r2SCAN predicts that Co2 Cr1 Ti3 (space group Cmmm, #65) has an average interband ε₂ between 800 and 2500 nm of 30.
r2SCAN gives C1 S1 Y2 (space group P63/mmc, #194) an electron band mass of 0.28 m0.
r2SCAN with spin–orbit coupling gives Br2 Ca1 Cl1 Rb1 (space group P4/mbm, #127) a valence-band spin splitting of 0.00 meV, a spin-splitting parameter α of the valence band of 0.00 eV Å, a CB spin splitting of 0.00 meV and a linear spin-splitting coefficient of the conduction band of 0.00 eV Å.
r2SCAN+rVV10 predicts that the 119Sn Mössbauer resonance in Ga4 Sn1 Te7 (space group Pmn21, #31) has a Sn isomer shift relative to CaSnO3 or SnO2 of 3.31 mm/s, an electric quadrupole splitting at the tin nucleus of 1.08 mm/s, a V_zz(Sn) of -11.7 ×10²¹ V/m² and a Sn quadrupolar asymmetry parameter η_Q of 0.86.
r2SCAN predicts that Ga1 In1 Sr1 Zn2 (space group I4mm, #107) (remark: metallic, and in good metals electrons carry most of the heat) has a Wiedemann–Franz estimate of the electron thermal conductivity in PBEsol at room temperature of 42 W/(m·K), a B/G of 1.98, a compressional wave velocity of 3.87 km s⁻¹, a transverse sound velocity of 2.13 km s⁻¹, a Debye-averaged speed of sound of 2.37 km s⁻¹, a Debye temperature (Θ_D) of 252 K and a κ_min of 0.57 W/(m·K).
r2SCAN+rVV10 gives I4 Nb1 O1 Rb1 (space group C2, #5) an E above hull of 11 meV atom⁻¹, an E_coh per atom of 3.67 eV per atom, a ρ_calc of 4.90 g/cm3 and a formation energy with SOC of -1.334 eV per atom.
r2SCAN predicts that Al1 La1 Pt2 Ti1 (space group I-4m2, #119) has an optical reflectivity R at 450 nm of 53 %, an optical reflectivity R at 550 nm of 53 %, an optical reflectivity R at 633 nm of 53 % and an optical reflectivity R at 650 nm of 52 %.
r2SCAN predicts that Ag1 F6 Fr2 Sc1 (space group Fm-3m, #225) has an E above hull of 0.0 meV atom⁻¹, a ρ_calc of 6.36 g/cm3 and a formation energy with SOC of -3.171 eV per atom.
r2SCAN+U gives Ba2 Cr1 Np1 O6 (space group Fm-3m, #225) a Cr–O nearest-neighbor distance of 2.02 Å, a Np–O nearest-neighbor distance of 2.14 Å and a Ba–O nearest-neighbor distance of 2.94 Å.
r2SCAN gives Fe1 Hf5 Zn4 (space group P4/mmm, #123) a calculated E_gap with SO coupling of 0.00 eV.
HSE06 predicts that PbVI4 (space group C2/m) has a calculated smallest direct band-gap energy E_g,dir of 2.93 eV and a calculated E_gap with SO coupling of 2.49 eV.
r2SCAN gives Mg3 Pd1 Rh2 Sn3 (space group P-62m, #189) an average atomic basin volume of magnesium from Bader analysis of 5.8 Å^3, an average atomic basin volume of rhodium from Bader analysis of 23.0 Å^3, an average atomic basin volume of palladium from Bader analysis of 26.6 Å^3 and an average atomic basin volume of tin from Bader analysis of 23.6 Å^3.